First-principles data

amorphous InGaZnO4 of low density (5.24 g/cm³), O atom (neighbours Zn at 1.95 Å (which has 4 O), Zn at 1.96 Å (3 O), Zn at 2.05 Å (3 O), In at 2.13 Å (5 O); 3.35 Å from the defect) at an O vacancy (charge 0; the missing O was bonded to 1 In and 2 Zn; nearest metals Zn at 1.6 Å, In at 1.8 Å, Zn at 2.1 Å, Zn at 3.8 Å and In at 4.0 Å), 1 eV broadening, energy scale calibrated to ZnO's measured peak by r2SCAN with a full core hole (remark: such values missed their lab check; a learned potential made the glass) => oxygen K-edge photoabsorption onset (defined by σ reaching 0.25 Mb) 531.72 eV, normalized first moment of the O K-edge XAS spectrum over 528–548 eV 538.71 eV, 1st peak energy in O K-XANES (of 4 peaks) 533.8 eV, hν at the 2nd of 4 O K-edge absorption maxima 538.6 eV, E_peak (O K-edge absorption, peak 3 of 4) 539.8 eV, O K-edge XAS peak position (4th of 4 peaks) 544.6 eV